Calculated properties

DFT-HSE06 gives dangling bond on a germanium atom with two Ge and one O nearest neighbors, in the vicinity of the GeO2/Ge(001) interface (0.9 Å into the Ge from interface 1, total charge 0, reaction: Ge-F + H2O → Ge-OH + HF) (remark: one path at one site in one model; not checked against measurements) a reaction energy of 0.09 eV.
r2SCAN with half a core hole gives an O atom (of a hydroxyl; neighbours Ga at 1.86 Å (which has 4 O), Ga at 1.96 Å (5 O); H at 0.982 Å; 0.98 Å from the defect) at interstitial H (charge +1; as a hydroxyl; nearest metals Ga at 2.3 Å, Ga at 2.4 Å, Ga at 2.5 Å, Ga at 2.8 Å and Ga at 3.4 Å) in amorphous indium gallium oxide with an atomic In:Ga ratio of 1:5 (remark: such values missed their lab check; a learned potential made the glass; includes a lasting rearrangement of the glass) an O K-edge XAS onset shift vs. the same atom in the defect-free structure of 1.29 eV and a defect-induced shift of the same atom's O K-edge absorption centroid of 1.18 eV.
DFT-r2SCAN predicts that La on Ni's site in NiAl [Pm-3m] (remark: not checked against measurements; may not be converged with the cell's size) has a dissolution energy of La with elemental bulk La and Ni as reference states of 6.20 eV.
DFT-HSE06 gives a gold substitutional on gallium in beta-gallium oxide [C2/m] (charge -1, spin 1/2, on the Ga site with 6 O at a mean 2.00 Å, about C1 symmetry, nucleus: O with 3 Ga at 1.85 to 2.05 Å and 1 Au at 2.25 Å, 2.25 Å from the atom with the most spin) a p-projected spin magnetization within the atom's PAW sphere of 0.076 electrons.